Calculated properties

Formula, Symmetry, Theory, Mean atomic volume [A^3/atom]
CoCu7, Fmmm, r2SCAN meta-GGA, 11.5